Simulation summary

With PBE0-D3(BJ) on r²SCAN+rVV10 geometries, we obtain for one CO2 molecule in hydrogenated amorphous silicon carbonitride (a-SiCN:H, 39 at.% H, Si₃₆N₂₂C₂₈H₅₄ cell) (closest guest–host pair O···H at 2.37 Å, in one cell's bottleneck centred 2.18 Å from the nearest atom of the glass without the guest) (remark: not checked against measurements; the glass is a bond-switching model; for the intact gas, which may also react with the glass; the top is approximate, as no saddle converged) a barrier to permeation (highest point of the easiest path through the glass, relative to the free gas) of -0.06 eV and a barrier to diffusion (highest point of the easiest path through the glass, relative to the lowest site) of 0.35 eV. Calculations on ScRh₆P₄ (No. 174) (crystal structure from r2SCAN) with r²SCAN + SOC yield a ballistic conductance per area (across the (0001) plane) of 0.351 ×10¹⁵ S/m², a ballistic conductance per area (across the (10-10) plane) of 0.148 ×10¹⁵ S/m², a ballistic conductance per area (across the (11-20) plane) of 0.153 ×10¹⁵ S/m² and a ballistic conductance per area (across the (10-11) plane) of 0.307 ×10¹⁵ S/m². With ωB97M-V//ωB97X-D3(BJ), we obtain for the abstraction reaction WOCl₄ + H → WOCl₃ + HCl in the gas phase (remark: this method missed its lab check on transition metals' reaction enthalpies; strong spin-orbit coupling is left out) a reaction enthalpy at 298 K of -161.1 kJ/mol, a Gibbs energy of reaction at 100 °C and 1 bar of -186.6 kJ/mol, a Gibbs energy of reaction at 200 °C and 1 bar of -192.8 kJ/mol, a Gibbs energy of reaction at 300 °C and 1 bar of -198.6 kJ/mol and a Gibbs energy of reaction at 400 °C and 1 bar of -204.1 kJ/mol. With DD-RSH-CAM, we obtain for an iron-for-germanium substitution in α-quartz GeO₂ a distance from the Fe atom to its nearest neighbour, O (charge -1) of 1.84 Å and a displacement of the Fe atom from the lattice site (charge -1) of 0.09 Å. With HSE, we obtain for an interstitial O2 molecule in amorphous In-Zn oxide (In:Zn = 1:1) (remark: a learned potential made the glass; not checked against measurements, and a related check on crystals missed; the sites that gave a value needn't be typical) a standard deviation over sites beside voids of the effective correlation energy U of 0.40 eV. With a mean-field microkinetic model on optB88-vdW//rev-vdW-DF2 (worse than guessing on published processes), we obtain for thermal ALD of NiAl on Al/Ni-terminated NiAl(110) from Ni(CH2CHCH2)Cp, then Al(CH3)2Cl, then H2 (doses: 10 Pa for 2 s then 100 Pa for 10 s then 100 Pa for 10 s, with 5 s purges) (remark: this model missed its lab check; the model has no sink for the precursor's carbon, so any that stays limits growth; no growth of NiAl, with solid C favoured; that may be false, as this functional puts deposition too far uphill) a net Al growth per cycle (100 °C) of 0.00 atoms/nm² and a net Ni growth per cycle (100 °C) of 0.00 atoms/nm². Calculations on a nitrogen-for-oxygen substitution in bixbyite In₂O₃ (q = +3, spin moment 2 μB, N relaxed off-site, without phonon-carrier scattering) with HSE06 (partly with r²SCAN force constants) + T-matrix and Boltzmann transport (remark: the same calculation in r2SCAN missed its lab check on dopants that give free carriers; the defect's scattering is probably a little low; leaves out scattering by the defect's spin or reorientation; rough, as it's largely extrapolated to long waves; rough, as an atom is too loosely held to be harmonic) yield a lattice thermal conductivity at 300 K (1e21 defects/cm³) of 4.03 W/(m K). With transition-state theory on rev-vdW-DF2//r²SCAN+rVV10, we obtain for the reaction C2H2(g) → C2H2* (addition to dangling bonds; one C atom bonds to each site) at an atom of a step's edge and a top atom bonded to it (bare Si and bare C) on otherwise H-terminated 4H-SiC(0001̄) with bilayer steps (surface cell area 2.62 nm²) (remark: r2SCAN+rVV10 missed its lab check on barriers) a log10 of the rate of crossing the barrier in s⁻¹ (from the gas at 1 Torr, per free site, 1100 °C) of 3.2, a log10 of the rate of crossing the barrier in s⁻¹ (from the gas at 1 Torr, per free site, 1350 °C) of 3.2 and a log10 of the rate of crossing the barrier in s⁻¹ (from the gas at 1 Torr, per free site, 1600 °C) of 3.2. Calculations on an O vacancy near the interface of orthorhombic Hf0.5Zr0.5O2(100) on amorphous Al2O3 (0.7 Å into the amorphous Al2O3 from interface 1, total charge 0, reaction: the O vacancy + H2 → 2 H on its cations) with r²SCAN (remark: one path at one site in one model; may include a change elsewhere in the stack; only H's modes are counted, with one too many at the saddle; not checked against measurements) yield a zero-point correction to the forward barrier (with hydrogen) of -0.044 eV, a zero-point correction to the forward barrier (with deuterium) of -0.031 eV, a zero-point correction to the reverse barrier (with hydrogen) of -0.055 eV, a zero-point correction to the reverse barrier (with deuterium) of -0.039 eV, a zero-point correction to the reaction energy (with hydrogen) of 0.011 eV and a zero-point correction to the reaction energy (with deuterium) of 0.008 eV. Calculations on an isolated neutral Y–Cd atom pair (lowest electronic state found, classical scattering, repulsive part of the potential, vs. center-of-mass energy) with scalar-relativistic MP2 (remark: not checked against measurements; less sure, as one determinant describes the pair poorly) yield a momentum-transfer cross section (at 100 eV) of 5.05 Å², a momentum-transfer cross section (at 300 eV) of 3.17 Å², a momentum-transfer cross section (at 1000 eV) of 1.80 Å² and a momentum-transfer cross section (at 3000 eV) of 0.956 Å². Calculations on the 12 O atoms (those within 4 Å of the defect) at an O vacancy (charge 0; the missing O was bonded to 2 In and 2 Zn; nearest metals In at 1.4 Å, Zn at 1.8 Å, In at 2.4 Å, Zn at 2.8 Å and In at 3.8 Å) in InGaZnO₄ in the amorphous state with r²SCAN (remark: not checked against measurements; a learned potential made the glass) yield a mean initial-state O 1s binding-energy shift (relative to the same atoms without the defect) of -0.01 eV. With HISS, we obtain for interstitial H near the interface of amorphous ZrO2 on amorphous SiO2 (4.6 Å into the amorphous ZrO2 from interface 1, bonded to 1 O at charge +1, bonded to 3 Zr at charge -1, Fermi level at the VBM of amorphous ZrO2, against H2 molecules) (remark: one site in one model; not checked against measurements) a formation energy (charge +1) of -4.30 eV. With PBEsol on HSE06 geometries, we obtain for the model's 2 O atoms bonded to one Al, one Ga and one Si in the amorphous Al2SiO5 in a stack of Al₂SiO₅/GaN(0001) interface (remark: atoms' shifts narrowly missed their lab check; one small model of the interface) a mean initial-state O 1s binding-energy shift (relative to the mean line inside the amorphous Al2SiO5) of 0.34 eV, a lowest initial-state O 1s binding-energy shift (relative to the mean line inside the amorphous Al2SiO5) of 0.10 eV and a highest initial-state O 1s binding-energy shift (relative to the mean line inside the amorphous Al2SiO5) of 0.57 eV. Calculations on gaseous acac (name: the neutral radical of the acetylacetonato ligand) with ωB97M-V//ωB97X-D3(BJ) (remark: not checked against measurements) yield a vertical ionization energy of 9.77 eV, an adiabatic ionization energy (the cation is rearranged) of 8.28 eV, a vertical electron affinity of 2.45 eV and an anion vertical detachment energy of 2.96 eV. Calculations on *CH₃OH → *CH₃O + *H over Ir(211) with harmonic transition-state theory on RPBE//rev-vdW-DF2 yield a log10 of the forward rate constant in s⁻¹ (200 °C) of 8.2, a log10 of the forward rate constant in s⁻¹ (300 °C) of 9.0, a log10 of the forward rate constant in s⁻¹ (400 °C) of 9.5, a log10 of the backward rate constant in s⁻¹ (300 °C, per site at unit coverages) of 2.6 and a log10 of the reaction probability per collision from the gas (300 °C) of -5.3. Calculations on the reaction SiClF* → SiF* + Cl* on Si-terminated PtSi(011) (axes b < a < c) with r²SCAN+rVV10//rev-vdW-DF2 (remark: not checked against measurements) yield a reaction energy (each species adsorbed separately) of -0.48 eV. Calculations on the reaction O-H* + HfCl4 → O-HfCl3* + HCl at a full inhibitor layer of acetic acid (bound by AcOH + OH* → C2H3O2* + H2O; 5.7 per nm²), less one molecule per cell, on wurtzite CoO(0001) with 5.7 bridging OH per nm² (a model of cobalt's native oxide) (1.40 nm² cell) with r²SCAN+rVV10 (remark: not checked against measurements; from a constrained structure, not a true saddle; the products lie above the transition state) yield a transition-state energy (relative to the separated reactants) of -1.39 eV and a shift of the transition-state energy by the inhibitor (inhibited less uninhibited surface, each at its best site) of 1.12 eV. Calculations on the 180° polarization domain wall on the (110) plane of orthorhombic Hf₀.₅Zr₀.₅O₂ (space group No. 29, Pca2_1) (a twin that exchanges a and b, by the operation (b,-a,-c), cations ordered in planes that alternate along c) with HSE06 on r²SCAN+rVV10 geometries (remark: not checked against measurements; the cell's two walls differ) yield a wall energy of 488.7 mJ/m² and a barrier for the whole wall to move one step (with oxygen staying in its cation tetrahedron) of 96.5 mJ/m². With B2GP-PLYP-D3(BJ)//ωB97X-D3(BJ), we obtain for gaseous MoO(acac)2 (name: bis(acetylacetonato)oxomolybdenum) (remark: not checked against measurements) a vertical ionization energy of 5.75 eV, an adiabatic ionization energy of 5.40 eV and a vertical electron affinity of -0.01 eV. With r²SCAN, we obtain for Pca2₁ ZrO₂ with 6.25% Sc on cation sites, compensated by vacancies on 1.56% of O sites (single-domain (001) epitaxial film at +2% in-plane biaxial strain, single Zr₃₀Sc₂O₆₃ SQS, 1 ∥ long axis, 3 ∥ polarization defined relative to the fluorite phase) (remark: not checked against measurements) an elastic constant C11 of 213 GPa, an elastic constant C22 of 345 GPa, an elastic constant C33 of 346 GPa, an elastic constant C23 of 105 GPa, an elastic constant C13 of 60 GPa and an elastic constant C12 of 59 GPa. With r²SCAN, we obtain for H substituting for O in a TiN(001)/monoclinic HfO₂(010)/TiN(001) stack carrying 3.7 extra O atoms per nm² (in the m-HfO₂ dielectric, 10.0 Å from the terminating plane of the electrode at interface 1, first shell of 3 Hf, density per area 9.4×10¹³ cm⁻²) (remark: one site in one model; includes a wider rearrangement of the stack; not checked against measurements) a formation energy at the electrode's Fermi level (against H2 molecules and O2 molecules) of 4.73 eV. Calculations on the reaction O-AlEt2* + NH3 → O-AlEt(NH2)* + C2H6 (co-reactant's ligand exchange; following O-H* + AlEt3 → O-AlEt2* + C2H6; the grafted Al is bonded to one O and one OH of the surface) on silanol-terminated SiO₂(101) in the α-cristobalite structure, α_OH = 4.9 OH/nm² (single silanols only) (surface cell area 1.63 nm²) with transition-state theory on ωB97M-V//r²SCAN+rVV10 (remark: r2SCAN+rVV10 missed its lab check on barriers) yield a log10 of the rate constant of crossing the barrier in s⁻¹ (from the adsorbed state, 400 °C) of 6.2. With harmonic transition-state theory on optB88-vdW//rev-vdW-DF2, we obtain for the splitting of adsorbed CO into C and O adatoms on N/Ti-terminated TiN(100) (remark: the same calculation in rev-vdW-DF2 missed its lab check on barriers) a log10 of the forward rate constant in s⁻¹ (200 °C) of -5.2, a log10 of the forward rate constant in s⁻¹ (300 °C) of -2.3, a log10 of the forward rate constant in s⁻¹ (400 °C) of -0.2, a log10 of the backward rate constant in s⁻¹ (300 °C, per site at unit coverages) of 3.5 and a log10 of the reaction probability per collision from the gas (300 °C) of -10.3. With harmonic transition-state theory on r²SCAN+rVV10//rev-vdW-DF2, we obtain for splitting of chemisorbed CHCHCHC into adsorbed CCHCHC and a hydrogen adatom on Si-terminated C54-type TiSi₂(111) (remark: the same calculation in rev-vdW-DF2 missed its lab check on barriers; the surface itself rearranges) a log10 of the forward rate constant in s⁻¹ (200 °C) of 3.0, a log10 of the forward rate constant in s⁻¹ (300 °C) of 4.9, a log10 of the forward rate constant in s⁻¹ (400 °C) of 6.2 and a log10 of the backward rate constant in s⁻¹ (300 °C, per site at unit coverages) of 6.5. Calculations on amorphous In-Ga-Zn oxide (In:Ga:Zn = 4:2:3) (defect-free, quenched sample 1) with r²SCAN ΔSCF (remark: such values missed their lab check; a learned potential made the glass) yield a change in the mean binding-energy difference O 1s less In 3d (relative to crystalline In2O3) of -0.02 eV, a change in the mean binding-energy difference O 1s less Ga 2p (relative to crystalline β-Ga2O3) of -0.37 eV and a change in the mean binding-energy difference O 1s less Zn 2p (relative to crystalline ZnO) of -0.28 eV. Calculations on HBr adsorbed on the fluorinated α-Al₂O₃(0001) surface with a bridging F density of 15.3 nm⁻² (adsorbed as the whole molecule, 0.73 per square nanometre) with HSE06-D3//r²SCAN+rVV10 (remark: not checked against measurements) yield an adsorption energy (negative if bound) of -0.21 eV. With r²SCAN + harmonic transition-state theory, we obtain for F migration by the interstitial mechanism in Pd2Si (P-62m) (in the fastest direction, along [001], under 1 bar of F2, as if the solution stayed dilute and no compound formed) (remark: not checked against measurements; beyond the dilute limit, so only a formal value) a log10 of the permeability in atoms/(m s) (100 °C) of 17.1, a log10 of the permeability in atoms/(m s) (400 °C) of 17.6 and a log10 of the permeability in atoms/(m s) (800 °C) of 17.9. Calculations on H₂ adsorbed on Rh(111) with an Cl precoverage of 7.0 nm⁻² (1.01 nm² surface supercell) with RPBE//rev-vdW-DF2 (remark: the same calculation in rev-vdW-DF2 missed its lab check on clean surfaces; it may split as it lands; it binds differently on the clean surface) yield a change in adsorption energy from the clean surface (positive if weaker) of 0.26 eV. With HSE, we obtain for a pair made of a germanium vacancy defect and interstitial fluorine in zincblende SiGe (ordered phase of the alloy, minimum-energy defect configuration at each q) (remark: the spin is unsure; it may have changed its form; a charge isn't stable at this strain; not checked against measurements) a transition level above the valence band top at -2% biaxial strain in the (001) plane in the most favourable orientation (-1/-2) of 0.908 eV and a transition level above the valence band top at +2% biaxial strain in the (001) plane in the most favourable orientation (-1/-2) of 0.879 eV. With r²SCAN on r²SCAN+rVV10 geometries, we obtain for the reaction Si-O + H2O → Si-OH + H-O of one molecule with one Si-O bond in Si₂₇C₁₈O₄₅H₅₄ model of organosilicate glass (SiCOH) with a methyl-to-silicon ratio of 2:3 (for one 1.61 Å Si–O bond chosen for its low-energy transition state, attacked Si coordinated by 4 O, leaving O by 2 Si, Si–O–Si angle 133°) (remark: not checked against measurements; the glass is a bond-switching model) an energy of the molecule beside the bond before it reacts (relative to the free gas and the empty glass) of -0.05 eV. Calculations on the reaction C4H10O3P* + H2O → BuPO3H2 + OH* at a full inhibitor layer of butylphosphonic acid (bound by BuPO3H2 + OH* → PC4H10O3* + H2O; 3.3 per nm²) on a-HfO₂ with an OH site density of 6.7 sites/nm² (1.19 nm² supercell, gas pressure 10 Pa) with transition-state theory on HSE06-D3(BJ)//r²SCAN+rVV10 (remark: r2SCAN+rVV10 missed its lab check on layers' densities and losses; one patch of a glass that a learned potential made) yield a Arrhenius activation energy of desorption of the gaseous product (250 °C) of 2.26 eV and a log10 of the rate constant of desorption of the gaseous product in s⁻¹ (250 °C) of -0.4. With ωB97M-V/SMD//B3LYP-D4 with no outer waters, we obtain for the aqueous conversion of [ScF2(H2O)4]⁺ (octahedral, singlet) to [ScF2(H2O)5]⁺ (pentagonal bipyramidal, singlet) (equation balanced using liquid H2O) (remark: not checked against measurements) a standard Gibbs energy change at 25 °C of 18.1 kJ/mol.